At the LAK with a full core hole on r2SCAN geometries level, an O atom (of a hydroxyl; neighbours Ga at 1.84 Å (which has 4 O), Ga at 1.95 Å (5 O); H at 0.977 Å; 0.98 Å from the defect) at interstitial H (charge +1; as a hydroxyl; nearest metals Ga at 2.4 Å, Ga at 2.4 Å, Ga at 2.8 Å, Zn at 2.9 Å and Ga at 3.0 Å) in amorphous Ga-Zn oxide (Ga:Zn = 5:1) (1 eV broadening, energy scale calibrated to ZnO's measured peak) (remark: such values missed their lab check; a learned potential made the glass) shows a photon energy at which the O K-edge absorption cross section first reaches 0.25 Mb of 534.45 eV, an O K-edge absorption centroid position in the 528–548 eV window of 539.77 eV, an O K-edge XAS peak position (1st of 2 peaks) of 536.3 eV and a hν at the 2nd of 2 O K-edge absorption maxima of 542.2 eV.
At the DD-r2SCAN level, N incorporated on the O sublattice in theta-Al2O3 (on the O site with 3 Al neighbours at a mean 1.79 Å, net spin 1 μB at charge 0 and 0 μB at charge -1, in a metastable form at charge -1) (remark: such values missed their lab check) shows a reorganization energy in charge state 0, from the optimized geometry of charge state -1 of 1.38 eV, an electron–phonon coupling strength (Huang–Rhys factor) in charge state 0, from the geometry of charge state -1 of 19, a 1D effective phonon energy ħΩ, charge 0, 0/-1 CCD of 67 meV, a reorganization energy in charge state -1, from the optimized geometry of charge state 0 of 1.40 eV, an electron–phonon coupling strength (Huang–Rhys factor) in charge state -1, from the geometry of charge state 0 of 18 and a 1D effective phonon energy ħΩ, charge -1, 0/-1 CCD of 71 meV.
At the r2SCAN+rVV10 level, the band of the O-H stretch of hydrogen-bonded OH bonded to Si (the higher in wavenumber of 2 such; one mode per cell) at the reacting site after the step Hf-O-H* + InMe3 → Hf-O-InMe2* + CH4 (earlier: HfCl4 binds at O-H and loses Cl as HCl, then H2O replaces the grafted group's Cl with OH, releasing HCl (three times)) on α-cristobalite SiO2(101) with 4.9 single silanols per nm² (1.6 nm² cell) (remark: such values missed their lab check in r2SCAN+rVV10; the product may have lower forms; rough for a hydrogen-bonded group) shows a fundamental frequency in the Morse oscillator model of 3165 1/cm.
At the harmonic transition-state theory on optB88-vdW//rev-vdW-DF2 level, the bond scission of adsorbed CH3CH(CH3)OH that gives CH3C(CH3)OH* and H* on platinum (111) (remark: the same calculation in rev-vdW-DF2 missed its lab check on barriers; further bonds break past the saddle) shows a decadic logarithm of the forward rate coefficient in s⁻¹ at 200 °C of 9.2, a decadic logarithm of the forward rate coefficient in s⁻¹ at 300 °C of 9.9, a decadic logarithm of the forward rate coefficient in s⁻¹ at 400 °C of 10.4, a lg(k_rev/s⁻¹) at 300 °C, site-normalised, unit coverages of 7.7 and a log10 of the reactive sticking probability at 300 °C of -0.2.